Calculated properties

Ti2TaMn in P4/mmm, (110) surface, 4.2 Å film by hybrid DFT (HSE06) (remark: doubtful: it includes the strain energy of another functional's geometry) => surface energy γ 2.42 J m⁻²
triclinic intermetallic ZnGa4Al5 in P-1, Sn-on-Ga substitution (site 2 of 2), 1 in 20 by DFT (LDA) (remark: doubtful: it includes the strain energy of another functional's geometry) => ΔE_sub 0.55 eV
monoclinic Cu2ZnSiO4 (010) surface in C2/m, 7.0 Å film by SevenNet-0+D3(BJ) (machine-learned potential) => surface energy γ 0.99 J m⁻²
BaSr2Si3O9 in R3m by SevenNet-l3i5+D3(BJ) (machine-learned potential) => VRH shear modulus G 87.74 GPa, Young's modulus E in the Hill approximation 216.0 GPa, highest Γ-point phonon frequency of the simulation cell 844.8 cm-1, formation energy referenced to the R-3m phases of BaSiO3 and SrSiO3 13.26 meV atom⁻¹, Voigt-Reuss-Hill Poisson ratio ν_VRH 0.231, longitudinal sound velocity v_l (polycrystalline) 6.815 km/s
rhombohedral Ta2RhC (tantalum rhodium carbide) in R-3m, vanadium-on-Ta substitution, 1 in 14 by DFT-PBEsol => DOS within ~0.4 eV of E_F 0.569 states/eV per atom
monoclinic CuBiO3 (copper bismuth oxide) in P21/c, (001) surface, 8.4 Å film by DFT (r2SCAN) => CBM depth below vacuum 4.88 eV
tetragonal intermetallic Zr4NiGa in I422 by r2SCAN+rVV10 => volume per atom 19.1 A^3/atom
hexagonal Mg3Y3AgCuZn in P-6, neutral Zn self-interstitial, 27-atom cell, from the pure elements by MS0 (remark: doubtful: it includes the strain energy of another functional's geometry) => energy of formation 0.66 eV
tetragonal intermetallic Ni2Cu (001) surface in I41/amd, 15.7 Å film by DFT (r2SCAN) => net magnetic moment μ 0.39 μ_B/atom
hexagonal intermetallic BaIr (11-20) surface in P63/mmc, 10.9 Å film by HSE12s => work function 2.29 eV
trigonal BaPtBiO6 (barium platinum bismuth oxide) in P312, neutral O self-interstitial, 27-atom cell, from the pure elements by hybrid DFT (HSE06) (remark: doubtful: it includes the strain energy of another functional's geometry) => energy of formation 0.40 eV
monoclinic intermetallic Ca3PdNi (010) surface in P21/m, 4.2 Å film by DFT (r2SCAN) => work function 2.72 eV